Calculated properties

compound; symmetry; system; theory; result
SrCaPBr; R3m; -; PBEsol; "direction-averaged hole mass mh (harmonic mean) 0.673 m₀; shear modulus (VRH average) 21.31 GPa; Hill-averaged Young's modulus 53.20 GPa; elastic tensor component C11 71.58 GPa; elastic tensor component C12 21.74 GPa"
Mg2Pd2Al; Immm; +1% uniaxial strain along [001]; HSE06; wavenumber of the lowest-lying optical phonon at the Brillouin zone centre (negative if imaginary) 76.84 cm⁻¹
ordered In0.8Al0.2P0.2As0.8; Imm2; -; HSEsol; calculated band gap Eg 1.01 eV
AgAlO2; Pna21; +1.2% shear strain between [001] and [010]; PBEsol; calculated minimum vertical band gap 0.959 eV